crystal; symmetry; system; theory; remark; result
PbSb2O6-type CaSb2O6; -; Sb vacancy defect, in the growth limit that most favours this defect; r2SCAN with HSE06 band edges; -; "formation energy E_f of the defect with charge 0 for a Fermi level at the top of the valence band 9.16 eV; formation energy E_f of the defect with charge -1 for a Fermi level at the top of the valence band 11.79 eV; formation energy E_f of the defect with charge -2 for a Fermi level at the top of the valence band 15.10 eV; formation energy E_f of the defect with charge -3 for a Fermi level at the top of the valence band 18.79 eV; formation energy E_f of the defect with charge -4 for a Fermi level at the top of the valence band 23.10 eV; formation energy E_f of the defect with charge -5 for a Fermi level at the top of the valence band 28.10 eV"
rhombohedral KNdS2; #166; small electron polaron; r2SCAN+rVV10; no self-trapped carrier was found; polaron binding energy 0.00 eV
orthorhombic Ba2SrO3; #71; Li replacing Sr; r2SCAN with HSE06 band edges; -; "(0/−) acceptor level above the valence band 0.52 eV; (0/−) acceptor level below the conduction band 3.03 eV"
orthorhombic ScSbTe3(001) surface; #62; Te termination above Sb; r2SCAN+rVV10; -; surface relaxation Δz of the outer Te atoms (relative to the slab center, outward positive) 0.06 Å
full-Heusler Ni2MnAl(111) surface; -; half a layer of Mn termination above Ni; DFT (r2SCAN); -; "sphere-integrated magnetic moment of the topmost manganese atoms 4.00 Bohr magnetons; sphere-integrated magnetic moment of the topmost nickel atoms 0.42 Bohr magnetons"
monoclinic LaBi3Se6; #11; Fe replacing La; hybrid DFT (HSE06); -; "(0/−) acceptor level above the valence band 0.08 eV; (0/−) acceptor level below the conduction band 1.50 eV"
ErPO4; I41/amd; interstitial O; r2SCAN with HSE06 band edges; -; "zero-phonon transition energy for electron capture by the q = 0 defect 4.35 eV; Franck-Condon shift dFC for capture of an electron by a center of charge 0 3.81 eV; mean energy of the phonons coupled to electron capture by a center of charge 0 103 meV; Huang–Rhys factor (lower bound) for electron capture in the 0 charge state 36.9; classical electron capture barrier for charge state 0 0.02 eV"
cubic Cu3N; #221; Zn replacing Cu, at the chemical potentials of the host's decomposition phases; r2SCAN with HSE06 band edges; -; "formation energy E_f of the defect with charge +1 for a Fermi level at the top of the valence band -0.10 eV; formation energy E_f of the defect with charge 0 for a Fermi level at the top of the valence band 0.75 eV; formation energy E_f of the defect with charge -1 for a Fermi level at the top of the valence band 1.99 eV"
sillimanite (Al2SiO5); #62; Sm replacing Al, direct coordinates 0.15 0.25 0.36, Wyckoff symbol 4c; r2SCAN with HSE06 band edges; -; "zero-phonon transition energy for electron capture by the q = +1 defect 5.59 eV; Franck-Condon shift dFC for capture of an electron by a center of charge +1 1.84 eV; mean energy of the phonons coupled to electron capture by a center of charge +1 65 meV; classical electron capture barrier for charge state +1 1.91 eV; emission maximum assuming radiative electron capture by a center of charge +1 3.75 eV; PL band width W(300 K) for electron capture by the +1 state 0.88 eV"
cubic Ag7PS6; #198; N replacing S, 12b position, fractional coordinates 0.11, 0.62, 0.12, optimal growth conditions for forming the defect; r2SCAN with HSE06 band edges; -; formation energy (EF = Eg/2) 2.30 eV
Y2O3; Ia-3; Au migration by the interstitial mechanism, bixbyite, charge +1; DFT (r2SCAN); -; three-dimensional migration energy 0.69 eV
FeCuSb; P4/nmm; Cu and Fe on each other's sites, charge: 0; DFT (r2SCAN); -; swap energy ΔE_swap for two nearby atoms 0.39 eV